Task: estimate the scalar-relativistic CCSD(T) result for the B–Ne pair (neutral atoms, isolated) (energies in the center-of-mass system, collision at zero impact parameter, lowest state found) (remark: not checked against measurements).
Answer: distance of closest approach at 1 eV 1.777 angstrom, distance of closest approach at 3 eV 1.361 angstrom, distance of closest approach at 10 eV 1.011 angstrom, distance of closest approach at 30 eV 0.789 angstrom, distance of closest approach at 100 eV 0.578 angstrom and distance of closest approach at 300 eV 0.4012 angstrom

Task: estimate the scalar-relativistic MP2 result for the Br–Ba pair (neutral atoms, isolated) (energies in the center-of-mass system, collision at zero impact parameter, lowest state found) (remark: not checked against measurements; less sure, as one determinant describes the pair poorly).
Answer: distance of closest approach at 1000 eV 0.692 angstrom

Q: What does scalar-relativistic CCSD(T) give for the Pd–Pt pair (neutral atoms, isolated) (energies in the center-of-mass system, collision at zero impact parameter, lowest state found) (remark: not checked against measurements; lacks spin-orbit coupling, which matters here)?
A: The distance of closest approach at 1 eV is 1.928 angstrom, the distance of closest approach at 3 eV is 1.844 angstrom, the distance of closest approach at 10 eV is 1.678 angstrom, the distance of closest approach at 30 eV is 1.472 angstrom and the distance of closest approach at 100 eV is 1.213 angstrom.

Q: What does scalar-relativistic LDA give for the Ti–Pd pair (neutral atoms, isolated) (energies in the center-of-mass system, collision at zero impact parameter, lowest state found) (remark: not checked against measurements)?
A: The distance of closest approach at 1 eV is 1.590 angstrom, the distance of closest approach at 3 eV is 1.535 angstrom, the distance of closest approach at 10 eV is 1.414 angstrom, the distance of closest approach at 30 eV is 1.246 angstrom, the distance of closest approach at 100 eV is 1.017 angstrom and the distance of closest approach at 300 eV is 0.803 angstrom.

Q: What does scalar-relativistic PBE0 give for the In–La pair (neutral atoms, isolated) (energies in the center-of-mass system, collision at zero impact parameter, lowest state found) (remark: not checked against measurements)?
A: The distance of closest approach at 1 eV is 2.301 angstrom, the distance of closest approach at 3 eV is 2.133 angstrom, the distance of closest approach at 10 eV is 1.879 angstrom, the distance of closest approach at 30 eV is 1.597 angstrom, the distance of closest approach at 100 eV is 1.266 angstrom and the distance of closest approach at 300 eV is 0.997 angstrom.

Q: What does scalar-relativistic CCSD(T) give for the Se–Xe pair (neutral atoms, isolated) (energies in the center-of-mass system, collision at zero impact parameter, lowest state found) (remark: not checked against measurements)?
A: The distance of closest approach at 1 eV is 2.414 angstrom, the distance of closest approach at 3 eV is 2.086 angstrom, the distance of closest approach at 10 eV is 1.799 angstrom, the distance of closest approach at 30 eV is 1.527 angstrom, the distance of closest approach at 100 eV is 1.211 angstrom and the distance of closest approach at 300 eV is 0.933 angstrom.

Task: estimate the scalar-relativistic r2SCAN result for an isolated pair of neutral Co and Sr atoms (lowest electronic state found, head-on collision, by centre-of-mass energy) (remark: not checked against measurements; r2SCAN's free Co atom has a configuration that isn't the lowest in CCSD(T)).
Answer: distance of closest approach at 1 eV 1.793 angstrom, distance of closest approach at 3 eV 1.633 angstrom, distance of closest approach at 10 eV 1.439 angstrom, distance of closest approach at 30 eV 1.240 angstrom and distance of closest approach at 100 eV 1.003 angstrom

Q: What does scalar-relativistic LDA give for the O–Ti pair (neutral atoms, isolated) (energies in the center-of-mass system, collision at zero impact parameter, lowest state found) (remark: not checked against measurements)?
A: The distance of closest approach at 1 eV is 1.153 angstrom, the distance of closest approach at 3 eV is 1.123 angstrom, the distance of closest approach at 10 eV is 1.043 angstrom, the distance of closest approach at 30 eV is 0.909 angstrom, the distance of closest approach at 100 eV is 0.726 angstrom and the distance of closest approach at 300 eV is 0.554 angstrom.

Q: What does scalar-relativistic Hartree-Fock give for the Mo–Ta pair (neutral atoms, isolated) (energies in the center-of-mass system, collision at zero impact parameter, lowest state found) (remark: not checked against measurements; lacks spin-orbit coupling, which matters here)?
A: The distance of closest approach at 3 eV is 1.933 angstrom, the distance of closest approach at 10 eV is 1.633 angstrom, the distance of closest approach at 30 eV is 1.399 angstrom and the distance of closest approach at 100 eV is 1.156 angstrom.

Task: estimate the scalar-relativistic Hartree-Fock result for the Li–Mg pair (neutral atoms, isolated) (energies in the center-of-mass system, collision at zero impact parameter, lowest state found) (remark: not checked against measurements).
Answer: distance of closest approach at 1 eV 2.198 angstrom, distance of closest approach at 3 eV 1.728 angstrom, distance of closest approach at 10 eV 1.172 angstrom, distance of closest approach at 30 eV 0.832 angstrom, distance of closest approach at 100 eV 0.572 angstrom and distance of closest approach at 300 eV 0.3564 angstrom

Task: estimate the scalar-relativistic ωB97M-V result for the Mg–Hg pair (neutral atoms, isolated) (energies in the center-of-mass system, collision at zero impact parameter, lowest state found) (remark: not checked against measurements).
Answer: distance of closest approach at 1000 eV 0.561 angstrom and distance of closest approach at 3000 eV 0.3876 angstrom

Task: estimate the scalar-relativistic r2SCAN result for an isolated pair of neutral H and F atoms (lowest electronic state found, head-on collision, by centre-of-mass energy) (remark: not checked against measurements).
Answer: distance of closest approach at 1000 eV 0.0823 angstrom

Q: What does scalar-relativistic PBE0 give for the Cl–K pair (neutral atoms, isolated) (energies in the center-of-mass system, collision at zero impact parameter, lowest state found) (remark: not checked against measurements)?
A: The distance of closest approach at 1000 eV is 0.4531 angstrom and the distance of closest approach at 3000 eV is 0.2925 angstrom.

Q: What does scalar-relativistic LDA give for the Ca–Y pair (neutral atoms, isolated) (energies in the center-of-mass system, collision at zero impact parameter, lowest state found) (remark: not checked against measurements)?
A: The distance of closest approach at 1000 eV is 0.558 angstrom and the distance of closest approach at 3000 eV is 0.3835 angstrom.

Q: What does scalar-relativistic CCSD(T) give for an isolated pair of neutral Cl and Ca atoms (lowest electronic state found, head-on collision, by centre-of-mass energy) (remark: not checked against measurements)?
A: The distance of closest approach at 3000 eV is 0.2974 angstrom.

Task: estimate the scalar-relativistic r2SCAN result for the O–Co pair (neutral atoms, isolated) (energies in the center-of-mass system, collision at zero impact parameter, lowest state found) (remark: not checked against measurements; r2SCAN's free Co atom has a configuration that isn't the lowest in CCSD(T)).
Answer: distance of closest approach at 1 eV 1.224 angstrom, distance of closest approach at 3 eV 1.181 angstrom, distance of closest approach at 10 eV 1.081 angstrom, distance of closest approach at 30 eV 0.930 angstrom and distance of closest approach at 100 eV 0.723 angstrom

Task: estimate the scalar-relativistic LDA result for the Ga–Bi pair (neutral atoms, isolated) (energies in the center-of-mass system, collision at zero impact parameter, lowest state found) (remark: not checked against measurements).
Answer: distance of closest approach at 300 eV 0.928 angstrom, distance of closest approach at 1000 eV 0.688 angstrom and distance of closest approach at 3000 eV 0.505 angstrom

Task: estimate the scalar-relativistic PBE0 result for the K–La pair (neutral atoms, isolated) (energies in the center-of-mass system, collision at zero impact parameter, lowest state found) (remark: not checked against measurements).
Answer: distance of closest approach at 1 eV 2.457 angstrom, distance of closest approach at 3 eV 2.180 angstrom, distance of closest approach at 10 eV 1.844 angstrom, distance of closest approach at 30 eV 1.506 angstrom, distance of closest approach at 100 eV 1.155 angstrom and distance of closest approach at 300 eV 0.867 angstrom

Q: What does scalar-relativistic MP2 give for an isolated pair of neutral Zn and Lu atoms (lowest electronic state found, head-on collision, by centre-of-mass energy) (remark: not checked against measurements; less sure, as one determinant describes the pair poorly)?
A: The distance of closest approach at 3 eV is 2.008 angstrom.

Task: estimate the scalar-relativistic ωB97M-V result for the Ga–Ge pair (neutral atoms, isolated) (energies in the center-of-mass system, collision at zero impact parameter, lowest state found) (remark: not checked against measurements).
Answer: distance of closest approach at 1000 eV 0.575 angstrom and distance of closest approach at 3000 eV 0.4004 angstrom

Task: estimate the scalar-relativistic LDA result for an isolated pair of neutral As and Ta atoms (lowest electronic state found, head-on collision, by centre-of-mass energy) (remark: not checked against measurements).
Answer: distance of closest approach at 300 eV 0.893 angstrom, distance of closest approach at 1000 eV 0.666 angstrom and distance of closest approach at 3000 eV 0.4914 angstrom

Q: What does scalar-relativistic PBE0 give for the Mg–Cu pair (neutral atoms, isolated) (energies in the center-of-mass system, collision at zero impact parameter, lowest state found) (remark: not checked against measurements)?
A: The distance of closest approach at 1 eV is 1.818 angstrom, the distance of closest approach at 3 eV is 1.646 angstrom, the distance of closest approach at 10 eV is 1.381 angstrom, the distance of closest approach at 30 eV is 1.125 angstrom, the distance of closest approach at 100 eV is 0.875 angstrom and the distance of closest approach at 300 eV is 0.655 angstrom.

Task: estimate the scalar-relativistic MP2 result for the Si–Sr pair (neutral atoms, isolated) (energies in the center-of-mass system, collision at zero impact parameter, lowest state found) (remark: not checked against measurements).
Answer: distance of closest approach at 1 eV 2.232 angstrom, distance of closest approach at 3 eV 1.966 angstrom, distance of closest approach at 10 eV 1.627 angstrom, distance of closest approach at 30 eV 1.339 angstrom, distance of closest approach at 100 eV 1.037 angstrom and distance of closest approach at 300 eV 0.750 angstrom

Task: estimate the scalar-relativistic MP2 result for the Si–Y pair (neutral atoms, isolated) (energies in the center-of-mass system, collision at zero impact parameter, lowest state found) (remark: not checked against measurements; less sure, as one determinant describes the pair poorly).
Answer: distance of closest approach at 3 eV 1.773 angstrom and distance of closest approach at 10 eV 1.558 angstrom